P substituting for O (site 1 of 2) in HfZrGe2O8 (I-4) (1 in 16) was studied in GGA-PBE, where its calculated largest gap near EF equals 1.139 eV and its calculated energy separation between the highest filled and lowest empty states equals 0.086 eV. CdMg2ZnTe4 (Pm) was studied in LDA, where its directionally averaged hole effective mass (harmonic mean) equals 0.330 mₑ and its mixing energy relative to CdZn3Te4 and CdMg3Te4 in the Pm structure equals 11.02 meV per atom. Within r²SCAN, the (001) face of orthorhombic MgAg2 (Cmcm, #63) (11.9 Å thick film) (remark: doubtful: it includes the strain energy of another functional's geometry) is found to have a γ_surf of 0.87 J m-2. A neutral Al vacancy in Mg2AlIn (P2/m) (32-atom cell) was studied in r²SCAN, where its density of states N(E) averaged over approximately EF ± 0.4 eV equals 0.369 states/eV per atom. trigonal Mo4S2Se3Te3 (P3m1, #156) was studied in r2SCAN+rVV10, where its calculated energy separation between the highest filled and lowest empty states equals 0.042 eV. The (0001) surface of SnO2 (P3121) (10.4 Å film) was studied in r²SCAN, where its ionization energy equals 7.68 eV. In the lab, SnO2 (P42/mnm) shows an ionisation energy of 8.6 eV. Within r2SCAN+rVV10, a nanosheet of 3R-NbS2 (3 monolayers) is found to have a density of states N(E) averaged over approximately EF ± 0.2 eV of 0.823 states/eV per atom. cubic HgTe (F-43m, #216) was studied in GGA-PBE, where its unit-cell parameter a equals 6.656 Å, its mass per unit volume equals 7.392 g/cm³, its mean nearest-neighbour (NN) spacing equals 2.882 Å and its shortest interatomic distance equals 2.882 Å. As measured, HgTe (F-43m) has a = 6.44 Å (sphalerite) and a density of 8.1 g/cm³ (zincblende, 300 K).